Formula; Symmetry; System; Method; Remark; Result
alpha-quartz germanium dioxide(10-11); -; 3.4 Å thick; EV93; -; IP 6.12 eV
PdPtNi₃; Pm, #6; -; EAM (force field); -; "Hill-averaged shear modulus GH 51.50 GPa; VRH Young's modulus 141.3 GPa; largest normal-mode wavenumber at the simulation cell's Brillouin-zone center 274.6 1/cm; mixing energy relative to Pt₂Ni₃ and Pd₂Ni₃ in the Pm structure 18.00 meV atom⁻¹; isotropic Poisson ratio (VRH) 0.372; longitudinal wave velocity of the polycrystalline aggregate 4.450 km/s"
MgIrPtZn; F-43m, #216; Ag replacing Pt (Ag_Pt), 1-in-8 replacement; BEEF-vdW; -; D(E) averaged from about 0.4 eV below to about 0.4 eV above EF 0.300 states/eV per atom
ordered W₀.₇₅Mo₀.₂₅; P4/mmm, #123; neutral C interstitial defect (Cᵢ), 32-atom host supercell, chemical potentials taken from the elemental phases; HSE06; doubtful: it includes the strain energy of another functional's geometry; formation enthalpy 1.98 eV